Computed values

mBEEF run on magnesium metagermanate ilmenite, C dopant on a Ge site, 1 of 8 replaced (remark: doubtful: it includes the strain energy of another functional's geometry) finished: substitution energy E_sub = 3.39 eV
DFT-LDA run on Y₅Si₃ [P6₃/mcm], Pb dopant on a Si site, 1 of 12 replaced finished: mean density of states in a window of roughly ±0.4 eV centred on E_F = 0.676 states/eV per atom
MS1 run on δ′-strontium metasilicate, In dopant on a Si site (site 1 of 2), 1 of 8 replaced finished: total spin magnetic moment of the cell = 0.999 Bohr magnetons, maximum spin magnetic moment on a single atom = 0.666 Bohr magnetons
DFT (PBEsol) run on VPd₂NiGe₂(100) [P2₁/m], 18.6 Å thick film finished: electron work function = 4.66 eV